How well do first-principles methods describe KLi6IrO6 (R-3m)?

Lattice constant a. Calculations give 8.151 Å with r2SCAN. Measurements give 8.196 Å (stuffed α-Li6UO6 type).

Lattice constant c. Calculations give 7.107 Å with r2SCAN. In the lab it is 7.1 Å (stuffed α-Li6UO6 type).